Computed values

the gas-phase dissociative ionization e⁻ + CH2I2 → CHI2⁺ + H + 2 e⁻ was studied in ωB97M-V//ωB97X-D3(BJ), where its thermodynamic energy threshold E_thr at 0 K equals 11.92 eV.

Within B2GP-PLYP-D3(BJ)//ωB97X-D3(BJ), electron-impact ion-pair formation from gas-phase RuF₂(OH) giving RuF(OH)⁺ and F⁻ (remark: not checked against measurements; a ground state's spin is unsure) is found to have a thermodynamic energy threshold E_thr at 0 K of 9.59 eV.

the gas-phase ion-pair formation e⁻ + AlH(SiMe3) → AlH⁻ + SiMe3⁺ + e⁻ was studied in ωB97M-V//ωB97X-D3(BJ) (remark: not checked against measurements), where its thermodynamic energy threshold E_thr at 0 K equals 7.38 eV.

gas-phase W(CO)₃(N₂)⁺ production via e⁻ + W(CO)₄(N₂) → W(CO)₃(N₂)⁺ + CO + 2e⁻ was studied in B2GP-PLYP-D3(BJ)//ωB97X-D3(BJ) (remark: not checked against measurements), where its thermodynamic energy threshold E_thr at 0 K equals 10.08 eV.

Within ωB97M-V//ωB97X-D3(BJ), the gas-phase dissociative electron attachment e⁻ + CFI2 → CI2⁻ + F (remark: not checked against measurements) is found to have a thermodynamic energy threshold E_thr at 0 K of 2.17 eV.

dissociative electron capture by SbH yielding Sb⁻ + H in the gas phase was studied in ωB97M-V//ωB97X-D3(BJ) (remark: not checked against measurements), where its thermodynamic energy threshold E_thr at 0 K equals 1.45 eV.

the gas-phase dissociative electron attachment e⁻ + Ni(EtCp)(OH) → Ni(EtCp)⁻ + OH was studied in ωB97M-V//ωB97X-D3(BJ) (remark: not checked against measurements; a ground state's spin is unsure), where its thermodynamic energy threshold E_thr at 0 K equals 3.45 eV.

the gas-phase dissociative electron attachment e⁻ + SnMe3(OH) → SnMe3⁻ + OH was studied in CCSD(T)//ωB97X-D3(BJ) (remark: not checked against measurements), where its thermodynamic energy threshold E_thr at 0 K equals 2.53 eV.

the electron-induced heterolytic dissociation NbCl₅(NH₃) → NbCl₅⁻ + NH₃⁺ in the gas phase was studied in B2GP-PLYP-D3(BJ)//ωB97X-D3(BJ) (remark: not checked against measurements), where its thermodynamic energy threshold E_thr at 0 K equals 8.08 eV.

Within ωB97M-V//ωB97X-D3(BJ), the gas-phase dissociative electron attachment e⁻ + SiH3Me → SiH3 + CH3⁻ (remark: not checked against measurements) is found to have a thermodynamic energy threshold E_thr at 0 K of 3.76 eV.

Within B2GP-PLYP-D3(BJ)//ωB97X-D3(BJ), the gas-phase dissociative electron attachment e⁻ + C6H5I → C6H4I (SMILES Ic1[c]cccc1) + H⁻ (parent molecule: iodobenzene) (remark: not checked against measurements) is found to have a thermodynamic energy threshold E_thr at 0 K of 4.29 eV.

the gas-phase ion-pair formation e⁻ + AlCpCl2 → AlCl2⁻ + Cp⁺ + e⁻ was studied in PBE0-D3(BJ)//ωB97X-D3(BJ) (remark: not checked against measurements), where its thermodynamic energy threshold E_thr at 0 K equals 9.38 eV.

Within B2GP-PLYP-D3(BJ)//ωB97X-D3(BJ), the gas-phase dissociative ionization e⁻ + B(CH2SiMe3)Cl2 → BCl2⁺ + CH2SiMe3 + 2 e⁻ (remark: not checked against measurements) is found to have a thermodynamic energy threshold E_thr at 0 K of 11.90 eV.

Within r²SCAN-D4//ωB97X-D3(BJ), the gas-phase dissociative ionization e⁻ + GaMe3(PMe3) → GaMe3 + PMe3⁺ + 2 e⁻ (remark: not checked against measurements) is found to have a thermodynamic energy threshold E_thr at 0 K of 8.33 eV.

Within r²SCAN-D4//ωB97X-D3(BJ), the gas-phase dissociative ionization e⁻ + SnMe3(OMe) → SnMe3⁺ + OCH3 + 2 e⁻ (remark: not checked against measurements) is found to have a thermodynamic energy threshold E_thr at 0 K of 9.66 eV.

Within r²SCAN-D4//ωB97X-D3(BJ), the gas-phase dissociative electron attachment e⁻ + GeMe3(OSiH3) → GeMe2(OSiH3)⁻ + CH3 (remark: not checked against measurements) is found to have a thermodynamic energy threshold E_thr at 0 K of 1.41 eV.